Computed values

When a neutral Sc vacancy (site 1 of 2) in YSc2In3N6 (P3m1) (36-atom cell) is calculated with PBEsol (remark: doubtful: the moment doesn't fit the electron count, so bands are partly filled on this k-mesh), the net spin magnetization integrated over the cell is 1.39 μB and the largest local magnetic moment (spin contribution) is 0.163 μB. When a (1 1 0)-oriented surface of MoTiN (Imma, No. 74) (5.9 Å thin film) is calculated with PBEsol, the density of electronic states g(E) within roughly 0.2 eV on either side of the Fermi level is 0.802 states/eV per atom. When BiSbScFeO6 (R3, No. 146) is calculated with WC (remark: doubtful: it includes the strain energy of another functional's geometry), the enthalpy of mixing ΔH_mix from the R3 end members Bi2ScFeO6 and Sb2ScFeO6 is -0.703 meV/atom. We ran HSE06@PBE on HfSSe (C2/m) and found that its theoretical E_gap is 1.4 eV. When Rh_Pd in pyrite PdSe2 (substituted fraction x = 1/8) is calculated with vdW-DF-cx (remark: doubtful: it includes the strain energy of another functional's geometry), the energy of substitution is -0.5 eV. We ran LDA on a (11-20)-oriented surface of AlCuTi (P3m1, No. 156) (6.9 Å thin film) and found that its E_vac − EF is 3.6 eV. When a (11-20)-oriented surface of CuPt-ordered In0.5Ga0.5Sb (6.8 Å thin film) is calculated with PET-OMat-S (machine-learned potential), the E_surf is 0.4 J/m². When a (0 1 0)-oriented surface of HgCd2STe2 (Imm2, No. 44) (6.7 Å thin film) is calculated with r2SCAN, the ionisation energy is 5.4 eV. When neutral v_Se (next to 3 Sb) in BiSb3Se3Te3 (Cm, No. 8) (30-atom simulation cell, with respect to the elemental phases) is calculated with PET-OMat-S+D3(BJ) (machine-learned potential), the formation enthalpy is 1.8 eV. When the (11-20) surface of Rb2PdC2 (P-3m1) (5.3 Å film) is calculated with PBEsol, the E_surf is 0.2 J/m². We ran PBE+D3(BJ) on a sheet of SnGeSe4 (C2/m) (2 layers) (remark: doubtful: the gap is so narrow that the bands may be crossed or inverted) and found that its theoretical E_gap is 0.1 eV. When neutral v_Hg (next to 1 Se and 3 Te) in Hg2CdSeTe2 (P3m1, No. 156) (24 atoms per supercell) is calculated with PBEsol (remark: doubtful: the moment doesn't fit the electron count, so bands are partly filled on this k-mesh), the net spin magnetization integrated over the cell is 0.580 μB and the largest local magnetic moment (spin contribution) is 0.057 μB. When a 2D form of W2MoSe3Te3 is calculated with PET-MAD-S 1.6 (machine-learned potential) (remark: doubtful: the cell and its end members may not have kept one structure), the E_mix (reference: WSeTe and MoSeTe sheets of the same type) is 3.032 meV/atom. When a (0001)-oriented surface of Sc2O3 (P-3m1, No. 164) (11.1 Å thin film) is calculated with SevenNet-0 (machine-learned potential), the E_surf is 0.4 J/m². When a neutral Ti vacancy (next to 1 Hf, 3 Ti and 12 W) in HfZrTi2W8 (P3m1) (36-atom cell, from the pure elements) is calculated with SevenNet-0 (machine-learned potential), the formation enthalpy is 4.5 eV. We ran r2SCAN+D3(BJ) on a sheet of InGaSeTe (P3m1) (3 layers) and found that its theoretical minimum direct energy gap is 0.829 eV.